Calculated properties

* MgO (Fm-3m), Ga on Mg's site next to interstitial H, charge -2, atom: Mg with 1 H at 1.78 Å and 6 O at 2.13 to 2.24 Å, 1.8 Å from the defect: HSE06 ΔSCF on r²SCAN geometries (remark: such values missed their lab check, which had only other elements; the frozen core may make Mg's shifts 10 to 20% too large) core-level Mg 2p binding-energy shift (relative to the perfect crystal) -0.65 eV
* SiH3N(CH3)2/Si-terminated CoSi2(111) with an Co precoverage of 5.4 nm⁻², 1.12 nm² cell: RPBE//rev-vdW-DF2 (remark: the same calculation in rev-vdW-DF2 missed its lab check on clean surfaces; an adsorbed state may be short-lived; it may split as it lands; it binds differently on the clean surface) change in adsorption energy from the clean surface (positive if weaker) -1.76 eV
* La–Re pair (neutral atoms, isolated), lowest electronic state found, spin-unrestricted: scalar-relativistic r²SCAN net number of unpaired spins (0.4 Å apart) 2, net number of unpaired spins (0.45 Å apart) 2, net number of unpaired spins (0.5 Å apart) 2, net number of unpaired spins (0.9 Å apart) 2, net number of unpaired spins (1 Å apart) 0.00, net number of unpaired spins (1.1 Å apart) 0.00
* amorphous-phase SnO2, one N2 molecule, at one cell's lowest site, centred 2.24 Å from the nearest atom of the undisturbed glass, closest contact N to O 2.39 Å: r²SCAN+rVV10 (remark: not checked against measurements; a learned potential made the glass; for the intact gas, which may also react with the glass) solution energy (from the free gas, negative if bound) 0.88 eV, zero-point correction to the solution energy 0.08 eV